Sr$_2$RuFeO$_6$ (C2/m), -1% uniaxial deformation along [100]
functional: GGA-PBEsol
remark: doubtful: two programs disagree under PBEsol
net magnetic moment: 0.56 μB per atom

W$_2$Co$_3$Cu (R-3m)
functional: HSE12
net magnetic moment: 1.16 μB per atom

FeCoPd4Cu10 (C2/m)
functional: HSE06 hybrid DFT
net magnetic moment: 0.34 μB per atom

LaFeO$_3$ (Pm-3m)
functional: GGA-PBEsol
net magnetic moment: 0.53 μB per atom
observed: LaFeO3 (orthorhombic perovskite, Pnma): saturation moment per atom = 0.0088 μB (single crystal, in a saturating field, weak ferromagnetic moment of canted antiferromagnet)

USn (R-3m), [0001] axis strained by +2.4%, remaining dimensions unchanged
functional: HSE06 hybrid DFT
remark: doubtful: it relaxed to a cell whose proportions differ from the given one's by over 8%
net magnetic moment: 1.08 μB per atom

Fe8GaP4 (I4/m)
functional: GGA-PBEsol
net magnetic moment: 0.71 μB per atom

U$_2$Mn (P6/mmm)
functional: r2SCAN meta-GGA
remark: doubtful
net magnetic moment: 0.63 μB per atom

Ru$_2$CoPt$_4$Ti (P4/mmm)
functional: r2SCAN meta-GGA
remark: not the ground state
net magnetic moment: 0.55 μB per atom

Ba$_3$SrNi$_2$Sb$_2$O$_{12}$ (P-4m2), using the Ba$_3$SrNi$_2$Bi$_2$O$_{12}$ cell parameters
functional: GGA-PBEsol
net magnetic moment: 0.01 μB per atom

Ca$_3$NbFe$_2$S$_9$ (P-3m1)
functional: HSE06 hybrid DFT
net magnetic moment: 0.67 μB per atom

B2 CoSi, collinear AFM, moments changing sign from one (001) plane to the next
functional: MN15-L
net magnetic moment: 0.00 μB per atom

Ti$_2$FeCo$_2$ (Immm), +2% uniaxial deformation along [001]
functional: r2SCAN meta-GGA
remark: doubtful
net magnetic moment: 0.53 μB per atom

MoMnGe (P-62m)
functional: r2SCAN meta-GGA
net magnetic moment: 1.06 μB per atom

MoFe3B4 (Pm)
functional: optPBE-vdW
net magnetic moment: 0.64 μB per atom

Fe3PtNi4 (Pmmm)
functional: r2SCAN meta-GGA
net magnetic moment: 1.50 μB per atom

Co5O8 (F-43m)
functional: MVS
net magnetic moment: 0.38 μB per atom

Co$_3$Al$_2$Se$_6$ (R3), ↑↑↓ spin order
functional: WC
net magnetic moment: 0.20 μB per atom

tetragonal ErPO$_4$
functional: GGA-PBEsol
net magnetic moment: 0.50 μB per atom

Co$_2$PdFe$_9$ (P4/mmm)
functional: vdW-DF2
net magnetic moment: 2.14 μB per atom

TiVF$_6$ (I4/mmm), using the ZrVF$_6$ cell parameters
functional: rSCAN
net magnetic moment: 0.00 μB per atom

Co$_2$RuNi$_2$Al$_5$ (P4mm)
functional: DFT-LDA
net magnetic moment: 0.01 μB per atom

V5Ge3 (P63/mcm), -2% uniaxial strain along [1-100]
functional: r2SCAN meta-GGA
remark: doubtful
net magnetic moment: 0.27 μB per atom

Co$_8$NiAg (P3m1), under biaxial strain of +3% in the (11-20) plane, other dimensions fixed
functional: GGA-PBEsol
net magnetic moment: 1.40 μB per atom

Mn$_2$Ge (P6$_3$/mmc), under biaxial strain of +2.25% in the (0001) plane, other dimensions fixed
functional: optPBE-vdW
net magnetic moment: 1.42 μB per atom

Mn$_2$CoS$_2$O$_4$ (Cm), +1.6% uniaxial deformation along [010]
functional: HSE06 hybrid DFT
net magnetic moment: 0.69 μB per atom

CrRh2Pb (I4/mmm)
functional: r2SCAN meta-GGA
net magnetic moment: 0.00 μB per atom

Co$_2$Ni$_3$ (I4/mmm)
functional: r2SCAN+SOC
net magnetic moment: 1.14 μB per atom

Hf2CoIn (P4/mmm), spins alternating (001) planes
functional: r2SCAN meta-GGA
net magnetic moment: 0.00 μB per atom

MgMn$_2$HgSTe$_3$ (Pm)
functional: DFT-LDA
remark: not the ground state
net magnetic moment: 1.24 μB per atom

ZnCoCr$_3$AlSe$_8$ (R3m)
functional: r2SCAN meta-GGA
remark: not the ground state
net magnetic moment: 0.86 μB per atom

BaSrZrMnO$_6$ (F-43m), 120-degree spiral spin configuration
functional: HISS
net magnetic moment: 0.00 μB per atom

Co3Si (Fm-3m)
functional: DFT-LDA
net magnetic moment: 0.83 μB per atom